Simulation summary

HSE06 gives Na3GaI4 in I4/mmm, No. 139 an E_form of -1.21 eV per atom. PET-OMAD-S (machine-learned potential) predicts that Sc6Ge2PTe3 in C2/m, No. 12 has an E_form of -1.22 eV per atom. r2SCAN+SOC predicts that Ta2Re4W in C2/m, No. 12 (remark: doubtful: it includes the strain energy of another functional's geometry) has an E_form of -0.13 eV per atom. BEEF-vdW gives Sc2Rh4ZnAgB in I4mm an E_form of -0.64 eV per atom. PBEsol predicts that AgF2 in I4/mcm, No. 140 has an E_form of -1.09 eV per atom. When AgF2 (Pbca) is measured, the formation enthalpy is -86 kcal/mol (298 K). rVV10 gives a 2D sheet of Ti2ZrMoTe8 in P2/m, No. 10 (thickness 1 layer) (remark: not the ground state) an E_form of -0.40 eV per atom. PBEsol predicts that MoCu2Ru2Ni3 in Pmm2, No. 25 has an E_form of 0.15 eV per atom. PET-OMat-S (machine-learned potential) gives Co12CuPd3 in P-6m2, No. 187 an E_form of 0.06 eV per atom. LDA gives ScIn3Ti2Zn2N2 in Fmmm (remark: doubtful: it includes the strain energy of another functional's geometry) an E_form of -0.37 eV per atom. PET-OMat-S (machine-learned potential) predicts that In4Au8BiSb3 in Fmm2, No. 42 has an E_form of -0.15 eV per atom. PET-OMAD-S (machine-learned potential) gives Sb2SSeI2 in Pm (remark: doubtful: it includes the strain energy of another functional's geometry) an E_form of -0.37 eV per atom. r²SCAN predicts that Cd2ZnSeTe2 in Cm, No. 8 has an E_form of -0.63 eV per atom.